Computed values

Formula  Space group  Case  Theory  (001) out-of-plane strain [%]
CrPt$_5$  P4/mmm, No. 123  -0.5% biaxial strain in the (001) plane  PBEsol  0.537